HSE06 hybrid DFT predicts that the (O_i–F_i) defect complex in 4H-CSi in P63mc (4H polytype, charge 0, spin 1/2, about Cs symmetry, nucleus: C with 1 O at 1.40 Å and 3 Si at 1.84 to 2.22 Å, with the most spin) (remark: this charge is never the stable one) has an A(¹³C) principal value (smallest in magnitude) of 43.3 MHz, an A(¹³C) principal value (second largest in magnitude) of 46.8 MHz, a principal ¹³C hyperfine coupling constant of largest magnitude of 241 MHz and a core spin-polarisation contribution to the ¹³C Fermi contact term of -74.5 MHz.